formula & space group & case & method & remark & result \\
\hline
HCOO* dissociation to CO$_2$* + H* at the (110) surface of tungsten & - & - & rev-vdW-DF2 & - & r(C···H) of the scissile bond in the transition structure 1.67 angstrom; absolute value of the transition-state imaginary frequency, frozen slab 782 cm-1; net Bader charge of the adsorbate at the transition state -1.40 e; ZPE correction to the forward barrier -0.16 eV \\
4H-SiC & P63mc & Mg on Si's site next to a vacancy of C, 4H polytype, charge -1, spin 1/2, on the hexagonal site of C and the quasi-cubic site of Si, about Cs symmetry, nucleus: Si with 4 C at 1.88 to 1.89 Å, 6.26 Å from the atom with the most spin, mean of 2 alike & PBEsol on HSE06 geometries & the isotropic part lacks core polarization & isotropic ²⁹Si hyperfine parameter A$_{iso}$ -16.2 MHz; axial spin-dipolar term b of the ²⁹Si A-tensor (A∥ = a$_{iso}$ + 2b) -1.09 MHz \\
gaseous TiCl3(SMe) & - & name: trichloro(methanethiolato)titanium & binary-encounter-Bethe (BEB) theory on Hartree-Fock orbitals with an ωB97M-V threshold & not checked against measurements; Hartree-Fock's electronic state may differ from DFT's & electron-impact total ionization cross section (TICS) at 10 eV 0.0444 Å²; electron-impact total ionization cross section (TICS) at 12 eV 0.395 Å²; electron-impact total ionization cross section (TICS) at 15 eV 1.98 Å²; electron-impact total ionization cross section (TICS) at 20 eV 6.37 Å²; electron-impact total ionization cross section (TICS) at 30 eV 12.2 Å²; electron-impact total ionization cross section (TICS) at 50 eV 16.9 Å² \\
reaction Ru(CH3)Cp(CO)2* + H* → Ru(CH3)(CO)2* + CpH* on Ru(0001) & - & - & harmonic transition-state theory on rev-vdW-DF2 & this method missed its lab check on barriers; only an estimate, as no saddle converged & log10 of the forward rate coefficient in s⁻¹ per surface site at 200 °C, for unit coverages of the reactants 3.3; log10 of the forward rate coefficient in s⁻¹ per surface site at 300 °C, for unit coverages of the reactants 5.1; log10 of the forward rate coefficient in s⁻¹ per surface site at 400 °C, for unit coverages of the reactants 6.5; log10(k$_{rev}$/s⁻¹) at 300 °C, per site at unit coverages 2.1 \\
gaseous Ni(acac)2 & - & acac: acetylacetonate & ωB97M-V//PBE0-D3(BJ) & spin-contaminated; a ground state's spin is unsure & energy of the triplet relative to the broken-symmetry singlet 3.9 kJ/mol \\
diamond cubic silicon & - & C–Au complex (CSi–AuSi), μ$_{tot}$(q = 0) = 1 μB, μ$_{tot}$(q = -1) = 2 μB & HISS & the spin is unsure; such barriers missed their lab check, and real ones can be far lower & classical e⁻ capture barrier (CCD curve crossing, q$_{initial}$ = 0) 0.55 eV; Marcus activation energy for electron capture by the defect in charge state 0 0.58 eV; nonradiative hole capture barrier in the Marcus approximation, charge state -1 before capture 0.66 eV \\
In-Ga-Zn oxide (amorphous, 2:2:1 metal atomic ratio) & - & 14 Zn atoms, pristine, quenched model 1 & r2SCAN & not checked against measurements; a learned potential made the glass & one-sigma scatter of initial-state 1s BE shifts among Zn atoms 0.22 eV; minimum initial-state Zn 1s binding energy shift relative to the mean -0.37 eV; highest Zn 1s binding energy shift from the atoms' average in the initial-state approximation 0.36 eV \\
pristine m-HfO$_2$(-111) & - & ordered monolayer of the phosphonic acid C2H7O3P (R-PO(OH)2 → RPO3H* + H*, R = ethyl, H* on a surface anion) & optB88-vdW on rev-vdW-DF2 geometries & not checked against measurements; a small difference, which magnifies errors; at one density or more, a proton has passed between the heads, so the equation gives their average form; at one density or more, protons moved, so the layer isn't quite the equation's product & ΔE per added molecule (2.29 → 4.58 molecules/nm², ΔE < 0 favorable) -2.2 eV \\
otherwise H-terminated Ge(110) & - & band of the Si-H stretch of SiH2 bonded to C and Ge (2 modes per cell) at the reacting site after the step SiH3CH3(g) → SiH2CH3* + H* (at two bonded surface atoms (bare Ge and bare Ge)), in-plane cell area of 1.4 nm² & PBEsol & not checked against measurements; the product may have lower forms & IR intensity per cell from the dynamic dipole normal to the surface 3.0 km/mol \\
second transition state in the aqueous cleavage of the Si-O bond of SiF3-OSi(OH)3 (a cluster model of SiO2) by water (helped by ethylenediamine) & - & 3 further explicit waters, etchant at 1 mol/L, associative path; at this point: 2 H transfers & ωB97M-V/SMD//B3LYP-D4 & - & Wiberg bond order between the central Si and the leaving O 0.70; central Si atomic charge (IAO) 2.02 e; IAO partial charge of the leaving oxygen atom -1.04 e \\
D022 Al3Ti(112) with 8.2 O atoms per nm², deposited at random and annealed & - & mean value from 2 model surfaces, 110 Å² per periodic surface cell & r2SCAN & not checked against measurements & k∥-conserving fraction of electron reflection 0.35; share of reflected electrons that change band 0.40 \\
wurtzite gallium(III) nitride & #186 & substitutional Mg impurity at the Ga site (MgGa), net charge -1 e & HSE06 & - & on-site IFC of Mg (softest axis) 12.9 eV/Å²; middle eigenvalue of the on-site force-constant matrix of Mg 14.3 eV/Å²; on-site force constant of Mg along the stiffest direction 14.3 eV/Å² \\
gas-phase reaction BiH2(OEt) → BiH + EtOH & - & - & ωB97M(2)//PBE0-D3(BJ) & not checked against measurements; the products need a change of spin & single-step barrier height in enthalpy at 298 K 149.0 kJ mol⁻¹ \\
amorphous InGaZnO4 (cooled at 270 K/ps) & - & 24 Zn atoms, defect-free, quenched sample 7 & r2SCAN & not checked against measurements; a learned potential made the glass & mean initial-state 1s binding energy of the 15 Zn atoms bound to 4 O minus that of all Zn atoms 0.00 eV; mean initial-state 1s binding energy of the 7 Zn atoms bound to 5 O minus that of all Zn atoms 0.03 eV \\
Pt(111) with 8.4 F per nm² on its terrace & - & etch step *PtF5 + *F → PtF6(g) (the Pt is an adatom, and takes F from the terrace), 1.07 nm² cell & rev-vdW-DF2//r2SCAN+rVV10 & not checked against measurements; its electronic state is in doubt; the initial surface has a lower form & reaction energy with the adsorbed products as the final state -0.10 eV; ΔE$_{reaction}$ (product adsorbed, most stable form found) -0.48 eV \\
CH$_3$* dissociation to CH$_2$* + H* at the (111) surface of rhodium & - & - & r2SCAN+rVV10//rev-vdW-DF2 & the same calculation in rev-vdW-DF2 missed its lab check; the slab's lower magnetic state isn't used & activation energy (E$_a$) relative to the adsorbed reactant state 0.41 eV \\
the reaction SiFI2* → SiI2* + F* on Ni-terminated δ-Ni2Si(100) (axes b < a < c) & - & - & r2SCAN+rVV10//rev-vdW-DF2 & not checked against measurements; a bond is so stretched that an adsorbate may be little more than its pieces & reaction energy with each species adsorbed separately 0.71 eV \\
a-Al$_2$O$_3$ (7.2 OH/nm²) & - & reaction O-H* + AlMe3 → O-AlMe2* + CH4 (AlMe3 = trimethylaluminium) at a full inhibitor layer of (dimethylamino)trimethylsilane (bound by SiMe3(NMe2) + H* → SiC3H9* + C2H7N; 2.7 per nm²), less one molecule per cell,, 1.11 nm² supercell, gas pressure 10 Pa & transition-state theory on ωB97M-V//r2SCAN+rVV10 & not checked against measurements; one patch of a glass that a learned potential made; the slab has a lower form; with estimated vibrations & log10 of the site-normalised net rate (s⁻¹) at 150 °C, parallel reactions not considered 4.5; log10 of the site-normalised net rate (s⁻¹) at 250 °C, parallel reactions not considered 4.4; log10 of the site-normalised net rate (s⁻¹) at 350 °C, parallel reactions not considered 4.4 \\
pristine TiN(100) & - & surface Ti atom (bonded to 5 N, and to C of the adsorbate; level with the adsorbate-free surface's top heavy atom) beside intact adsorbed 1,3-dimethylimidazol-2-ylidene, θ = 0.86 nm⁻² & PBEsol ΔSCF on r2SCAN+rVV10 geometries & its lab check passed, but had no case like this; the hole is probably overscreened in this small cell & Ti 2p3/2 CLS relative to the substrate component 0.12 eV \\
α-quartz silicon dioxide & #154 & substitutional vanadium impurity at the Si site, most stable geometry for each charge state & r2SCAN & not checked against measurements & lowest eigenvalue of the elastic dipole tensor in charge state +1, with the Fermi level at the VBM (positive for lattice expansion) -0.1 eV; intermediate principal value of the elastic dipole tensor (positive = expansive) for charge state +1, Fermi level at the VBM 1.5 eV; maximum principal elastic dipole, charge +1, E$_F$ − E$_{VBM}$ = 0 (positive for expansion) 1.9 eV \\
gas-phase dissociative ionization e⁻ + SiCl3(NHtBu) → SiCl2(NHtBu)⁺ + Cl + 2 e⁻ & - & - & r2SCAN-D4//ωB97X-D3(BJ) & not checked against measurements & E$_{th}$ (thermochemical, 0 K) 11.35 eV \\
pristine (001) facet of C54-type TiSi$_2$ & - & C atom (bonded to H, C and S, and to Si of the surface; one of 2 alike) of intact adsorbed thiophene, θ = 0.64 nm⁻² & RPBE ΔSCF on r2SCAN+rVV10 geometries & not checked against measurements; the thin slab distorts; the surface is metastable, as it has a lower form & core-level C 1s binding-energy shift (relative to C bonded to H, C and S in gaseous thiophene, after adding the adsorbate-free surface's work function) -2.29 eV \\
β-silicon nitride & #176 & substitutional Hf impurity at the Si site (HfSi), neutral defects, 1 × 10²⁰ cm⁻³, directionally averaged & PBEsol (partly with r2SCAN force constants) + T-matrix and Boltzmann transport & the same calculation in r2SCAN missed its lab check; this method makes the pure crystal's conductivity far too high & lattice thermal conductivity κ$_L$ at 300 K in the mass-only approximation for defect scattering 59.2 W/(m·K); lattice thermal conductivity at 300 K with defect scattering from force-constant changes only 81.1 W/(m·K) \\
neutral Be atom interacting with a neutral Cd atom in vacuum & - & lowest state found, E$_{int}$/V$_{nn}$, with V$_{nn}$ the nuclear repulsion energy & scalar-relativistic r2SCAN & not checked against measurements & screening function at an interatomic distance of 0.125 Å 0.398; screening function at an interatomic distance of 0.15 Å 0.347; screening function at an interatomic distance of 0.2 Å 0.275; screening function at an interatomic distance of 0.25 Å 0.220; screening function at an interatomic distance of 0.3 Å 0.175; screening function at an interatomic distance of 0.35 Å 0.139 \\
wurtzite ZnO & P63mc & N on O's site, charge -1, no free-carrier scattering, 1e20 defects/cm³ & PBEsol (partly with r2SCAN force constants) + T-matrix and Boltzmann transport & the same calculation in r2SCAN missed its lab check on dopants that give free carriers; the longest shear waves are probably too slow & mean phonon-defect scattering rate at 0.5 THz (mass perturbation only) 1.1e-05 ns⁻¹; mean phonon-defect scattering rate at 1 THz (mass perturbation only) 0.00016 ns⁻¹ \\
second transition state in the aqueous oxidation of the Si-Si bond of Si(SiH3)(OH)2-SiH3 (a cluster model of silicon) by H2O2 with NH3 & - & 3 further explicit waters, etchant at 1 mol/L, its parts already together, multistep oxidation; at this point: Si-O forms, Si-Si breaks, O-O breaks and H transfer & ωB97M-V/SMD//B3LYP-D4 & - & Si(central)–Si(leaving) Wiberg index 0.68; central Si atomic charge (IAO) 1.22 e; IAO partial charge of the leaving silicon atom 0.25 e \\
MoCl$_2$* → MoCl* + Cl* on Mo(110) already carrying 5.3 × 10¹⁴ C adatoms/cm² & - & in-plane cell area 1.12 nm² & harmonic transition-state theory on RPBE//rev-vdW-DF2 & the surface itself rearranges; the layer rearranges into a higher form than its reference, and a lower one may exist; the layer has a lower arrangement that the search missed & log10(k$_{rev}$/s⁻¹) at 300 °C, per site at unit coverages 3.9 \\
amorphous InZnO_x (In/Zn = 1/1) & - & O atom (bonded to 2 In and 2 Zn; 3.50 Å from the defect) at an O vacancy (charge 0; the missing O was bonded to 2 In and 1 Zn; nearest metals In at 1.7 Å, Zn at 2.0 Å, In at 2.2 Å, In at 3.1 Å and Zn at 3.8 Å) & HSE06 on r2SCAN geometries & such values missed their lab check; a learned potential made the glass; the sign means little, as η is near 1 & NQCC C_Q for ¹⁷O 1.69 MHz \\
an O vacancy near the interface of amorphous Al2O3 on amorphous SiO2 & - & 1.2 Å into the amorphous Al2O3 from interface 1 & HISS & one site in one model; a metastable level in HSE06; the same calculation in HSE06 missed its lab check & (+1/0) charge transition level above the a-Al$_2$O$_3$ VBM 4.18 eV \\
gaseous Ag(OH) & - & - & ωB97M-V//PBE0-D3(BJ) & - & spin multiplicity of the lowest-energy spin state 1 \\
gaseous Nb(vinyl)F4⁻ & - & doublet, anion of: tetrafluoro(vinyl)niobium & ωB97X-D3(BJ) & - & Nb(center)–C(ligand) distance 2.149 angstrom; shortest center-to-ligand Nb-F distance 1.902 angstrom; longest centre–ligand distance r$_{max}$(Nb–F) 1.991 angstrom; θ$_{min}$(C–Nb–F) 91 degrees; largest carbon–niobium–fluorine bond angle 112 degrees; min ∠F-Nb-F 88 degrees \\
the gas-phase reaction Rh(MeCp)(C2H4)2 + NH3 → Rh(NH2)(C2H4)2 + MeCpH & - & - & CCSD(T)//PBE0-D3(BJ) & not checked against measurements; the saddle lies below the separated products; the barrier from the reactants' complex may be much higher & enthalpy of activation at 298 K (one step, relative to separated reactants) 167.1 kJ mol⁻¹ \\